Computed values

InGaN2 [Pmn21, no. 31] by r2SCAN -> volume 13.4 Å^3/atom
In2MgSr [Fm-3m, no. 225] by PET-OMAD-S (machine-learned potential) -> volume 26.3 Å^3/atom